Simulation summary

| Formula | Space group | System | Functional | V/N [Å³ per atom] |
|---|---|---|---|---|
| K2Li2O4Th | C2/m | (001) biaxial strain, ε = -1.5% | DFT-PBEsol | 15.5 |
| GeLa2MgO6 | R-3 | +2% strain applied along the [11-20] axis | DFT (r2SCAN) | 11.8 |